crystal; system; functional; remark; result
reaction Rh(Me-amd)(CO)2* + H* → Rh(CO)2* + HMe-amd* on Rh(111); HMe-amd: N,N'-dimethylacetamidine, Me-amd: N,N'-dimethylacetamidinate; harmonic transition-state theory on rev-vdW-DF2; "this method missed its lab check on barriers; DFT didn't follow the whole path"; "log10 k_fwd (s⁻¹ per site, unit coverages) at 200 °C 4.3; log10 k_fwd (s⁻¹ per site, unit coverages) at 300 °C 5.9; log10 k_fwd (s⁻¹ per site, unit coverages) at 400 °C 7.0; log10 of the reverse reaction rate per site in s⁻¹ at unit coverages and 300 °C 8.1"
decomposition of adsorbed CCC(CH₂)CO to adsorbed CH₂CCC and adsorbed CO on the Ru(101̄5) surface; -; harmonic transition-state theory on rev-vdW-DF2; this method missed its lab check on barriers; "log10 of the forward rate constant in s⁻¹ at 200 °C 4.3; log10 of the forward rate constant in s⁻¹ at 300 °C 6.0; log10 of the forward rate constant in s⁻¹ at 400 °C 7.2; log10 of the reverse reaction rate per site in s⁻¹ at unit coverages and 300 °C 1.4"
reaction of adsorbed Ti(CH₃)Cl₃ with adsorbed AlCl₂ to give adsorbed Ti(CH₃)Cl₂ and adsorbed AlCl₃ on Al-terminated γ-TiAl(110); -; harmonic transition-state theory on optB88-vdW//rev-vdW-DF2; the same calculation in rev-vdW-DF2 missed its lab check on barriers; "log10 k_fwd (s⁻¹ per site, unit coverages) at 200 °C 8.6; log10 k_fwd (s⁻¹ per site, unit coverages) at 300 °C 9.3; log10 k_fwd (s⁻¹ per site, unit coverages) at 400 °C 9.7; log10 of the reverse reaction rate per site in s⁻¹ at unit coverages and 300 °C 11.6"
surface step TiHBr₃* + H* ⟶ TiBr₃* + H₂* on Al₃Ti(110) terminated by Al; -; harmonic transition-state theory on rev-vdW-DF2; "this method missed its lab check on barriers; the saddle is only one stage's, and another may be higher; DFT didn't follow the whole path"; "log10 k_fwd (s⁻¹ per site, unit coverages) at 200 °C 4.1; log10 k_fwd (s⁻¹ per site, unit coverages) at 300 °C 5.8; log10 k_fwd (s⁻¹ per site, unit coverages) at 400 °C 6.9"
*SiIOCH(CH₂N(CH₃)₂)(CH₃) dissociation to *dmap + *SiI on the Si termination of NiSi₂(111); dmap: 1-dimethylamino-2-propoxide; harmonic transition-state theory on rev-vdW-DF2; this method missed its lab check on barriers; "log10 of the forward rate constant in s⁻¹ at 200 °C 10.1; log10 of the forward rate constant in s⁻¹ at 300 °C 10.6; log10 of the forward rate constant in s⁻¹ at 400 °C 10.9; log10 of the reverse reaction rate per site in s⁻¹ at unit coverages and 300 °C 7.2"
AlH(CH₃)Cl(ads) → AlH(CH₃)(ads) + Cl(ads) on Al-terminated RuAl(100); -; harmonic transition-state theory on rev-vdW-DF2; this method missed its lab check on barriers; "log10 of the forward rate constant in s⁻¹ at 200 °C 6.5; log10 of the forward rate constant in s⁻¹ at 300 °C 7.7; log10 of the forward rate constant in s⁻¹ at 400 °C 8.5; log10 of the reverse reaction rate per site in s⁻¹ at unit coverages and 300 °C 11.8; reactive sticking coefficient at 300 °C (log10) 0.0"
surface step [AlH(Me-amd)]_ads → [AlH]_ads + [Me-amd]_ads on the Al/Co-terminated (110) facet of CoAl; Me-amd: N,N'-dimethylacetamidinate; harmonic transition-state theory on optB88-vdW//rev-vdW-DF2; the same calculation in rev-vdW-DF2 missed its lab check on barriers; "log10 of the forward rate constant in s⁻¹ at 200 °C -2.0; log10 of the forward rate constant in s⁻¹ at 300 °C 0.2; log10 of the forward rate constant in s⁻¹ at 400 °C 1.7; log10 of the reverse reaction rate per site in s⁻¹ at unit coverages and 300 °C 9.1"
reaction AlH3(N(CH3)3)* → AlH2(N(CH3)3)* + H* on Al/Ni-terminated NiAl(110) precovered with 3.2 CH2CHCH2 per nm²; periodic surface cell of 0.94 square nanometres; harmonic transition-state theory on RPBE//rev-vdW-DF2; may be too fast, as any rise to the separated fragments isn't counted; "log10 of the forward rate constant in s⁻¹ at 200 °C 11.1; log10 of the forward rate constant in s⁻¹ at 300 °C 11.4; log10 of the forward rate constant in s⁻¹ at 400 °C 11.7; decadic logarithm of the reactive sticking coefficient at 300 °C in the absence of blocking by the layer -6.3"
CH₃N* → CH₂N* + H* on Ir(111); -; harmonic transition-state theory on RPBE//rev-vdW-DF2; -; "log10 of the forward rate constant in s⁻¹ at 200 °C 1.5; log10 of the forward rate constant in s⁻¹ at 300 °C 3.5; log10 of the forward rate constant in s⁻¹ at 400 °C 4.9; log10 of the reverse reaction rate per site in s⁻¹ at unit coverages and 300 °C 5.5"
SiH₃Br* → SiH₂Br* + H* on Mo(111); -; harmonic transition-state theory on optB88-vdW//rev-vdW-DF2; "the same calculation in rev-vdW-DF2 missed its lab check on barriers; it probably has a faster way to split"; "log10 of the forward rate constant in s⁻¹ at 200 °C 12.9; log10 of the forward rate constant in s⁻¹ at 300 °C 12.9; log10 of the forward rate constant in s⁻¹ at 400 °C 12.9; log10 of the reverse reaction rate per site in s⁻¹ at unit coverages and 300 °C 6.9; reactive sticking coefficient at 300 °C (log10) 0.0"
the reaction H2O* + I* → HI* + OH* on Al/Ir-terminated IrAl(110); -; harmonic transition-state theory on rev-vdW-DF2; "this method missed its lab check on barriers; the saddle is mainly another motion than the bond's breaking"; "log10 k_fwd (s⁻¹ per site, unit coverages) at 200 °C -0.1; log10 k_fwd (s⁻¹ per site, unit coverages) at 300 °C 2.0; log10 k_fwd (s⁻¹ per site, unit coverages) at 400 °C 3.6; log10 of the reverse reaction rate per site in s⁻¹ at unit coverages and 300 °C 11.8"
reaction CoCp(CO)* → Co(CO)* + (Cp)* on Co(0001); -; harmonic transition-state theory on r2SCAN+rVV10//rev-vdW-DF2; "the same calculation in rev-vdW-DF2 missed its lab check on barriers; the saddle has no imaginary mode on a rigid slab; its magnetic state may differ from rev-vdW-DF2's; the barrier may be far too high, as the path may not begin at the reactant's lowest pose"; "log10 of the forward rate constant in s⁻¹ at 200 °C 6.4; log10 of the forward rate constant in s⁻¹ at 300 °C 7.6; log10 of the forward rate constant in s⁻¹ at 400 °C 8.5; log10 of the reverse reaction rate per site in s⁻¹ at unit coverages and 300 °C 10.0"
SiH₃N(CH₃)₂_ads → SiH₂N(CH₃)₂_ads + H_ads on silicon-terminated tetragonal MoSi₂(112); -; harmonic transition-state theory on rev-vdW-DF2; "this method missed its lab check on barriers; the saddle has no imaginary mode on a rigid slab"; "log10 of the forward rate constant in s⁻¹ at 200 °C 8.1; log10 of the forward rate constant in s⁻¹ at 300 °C 8.7; log10 of the forward rate constant in s⁻¹ at 400 °C 9.2; log10 of the reverse reaction rate per site in s⁻¹ at unit coverages and 300 °C 0.6; reactive sticking coefficient at 300 °C (log10) 0.0"
CH₃CH(CH₃)NH₂(ads) → CH₃CH(CH₃)NH(ads) + H(ads) on Si-terminated CoSi₂(111); -; harmonic transition-state theory on rev-vdW-DF2; this method missed its lab check on barriers; "log10 of the forward rate constant in s⁻¹ at 200 °C 5.4; log10 of the forward rate constant in s⁻¹ at 300 °C 6.7; log10 of the forward rate constant in s⁻¹ at 400 °C 7.7; log10 of the reverse reaction rate per site in s⁻¹ at unit coverages and 300 °C 3.7; reactive sticking coefficient at 300 °C (log10) -0.3"
the reaction Rh(CH3C(O)CC(CH3)O)(CO)2* → Rh(CO)2* + CH3C(O)CC(CH3)O* on Al/Rh-terminated RhAl(110); -; harmonic transition-state theory on r2SCAN+rVV10//rev-vdW-DF2; the same calculation in rev-vdW-DF2 missed its lab check on barriers; "log10 of the forward rate constant in s⁻¹ at 200 °C 11.6; log10 of the forward rate constant in s⁻¹ at 300 °C 11.7; log10 of the forward rate constant in s⁻¹ at 400 °C 11.8; log10 of the reverse reaction rate per site in s⁻¹ at unit coverages and 300 °C 5.9"
reaction chain-C6* → CCCCC* + C* on Ni/Si-terminated NiSi(111); chain-C6: a chain of bare carbon atoms; harmonic transition-state theory on rev-vdW-DF2; "this method missed its lab check on barriers; the surface itself rearranges"; "log10 of the forward rate constant in s⁻¹ at 200 °C -4.8; log10 of the forward rate constant in s⁻¹ at 300 °C -1.4; log10 of the forward rate constant in s⁻¹ at 400 °C 1.0; log10 of the reverse reaction rate per site in s⁻¹ at unit coverages and 300 °C -0.6"
reaction SiH₂F₂(a) → SiHF₂(a) + H(a) on IrSi(011), Si termination, b < a < c axis convention; -; harmonic transition-state theory on rev-vdW-DF2; "this method missed its lab check on barriers; the path may rise further; only an estimate, as no saddle converged; further bonds break past the saddle"; "log10 of the forward rate constant in s⁻¹ at 200 °C 11.1; log10 of the forward rate constant in s⁻¹ at 300 °C 11.2; log10 of the forward rate constant in s⁻¹ at 400 °C 11.3; log10 of the reverse reaction rate per site in s⁻¹ at unit coverages and 300 °C -1.6; reactive sticking coefficient at 300 °C (log10) -1.8"
reaction cyclo[CCHCHCHCH]* → cyclo[CCCHCHCH]* + H* on Al/Sc-terminated Al3Sc(111) precovered with 13.8 Al per nm²; periodic surface cell of 1.16 square nanometres; harmonic transition-state theory on rev-vdW-DF2; this method missed its lab check on clean surfaces' barriers; "log10 of the forward rate constant in s⁻¹ at 200 °C 4.0; log10 of the forward rate constant in s⁻¹ at 300 °C 5.6; log10 of the forward rate constant in s⁻¹ at 400 °C 6.8"
dissociation of adsorbed CH₂CNHC into adsorbed CH₂CNC and H on the Co/Si-terminated CoSi(100) surface; -; harmonic transition-state theory on optB88-vdW//rev-vdW-DF2; the same calculation in rev-vdW-DF2 missed its lab check on barriers; "log10 of the forward rate constant in s⁻¹ at 200 °C -0.3; log10 of the forward rate constant in s⁻¹ at 300 °C 2.0; log10 of the forward rate constant in s⁻¹ at 400 °C 3.6; log10 of the reverse reaction rate per site in s⁻¹ at unit coverages and 300 °C -1.9"
the reaction Si3H8* → SiH3SiH2* + SiH3* on Si-terminated C54-TiSi2(111) precovered with 10.3 Cl per nm²; 1.36 nm² cell; harmonic transition-state theory on RPBE//rev-vdW-DF2; "the surface itself rearranges; the layer rearranges into a lower form than its reference; an adsorbed state may be short-lived; it may split as it lands; the layer has a lower arrangement that the search missed; the saddle has no imaginary mode on a rigid slab; counts from the reactant's rearranged layer; the top may be too high, as its layer is in a higher form than the reactant's; may include a further rebuilding of the surface; the reactant is unbound in this method, so this means little"; "log10 of the forward rate constant in s⁻¹ at 200 °C -26.2; log10 of the forward rate constant in s⁻¹ at 300 °C -19.8; log10 of the forward rate constant in s⁻¹ at 400 °C -15.4"
the reaction Mo((CH3)3CN)2(N(CH3)2)2(NH2)* → Mo((CH3)3CN)2(HN(CH3)2)(N(CH3)2)(NH)* on Mo/N-terminated β-Mo2N(001); -; harmonic transition-state theory on optB88-vdW//rev-vdW-DF2; "the same calculation in rev-vdW-DF2 missed its lab check on barriers; the program warned about an electronic state; a much lower path may exist"; "log10 of the forward rate constant in s⁻¹ at 200 °C -7.4; log10 of the forward rate constant in s⁻¹ at 300 °C -3.6; log10 of the forward rate constant in s⁻¹ at 400 °C -0.9; log10 of the reverse rate constant in s⁻¹ at 300 °C -2.4"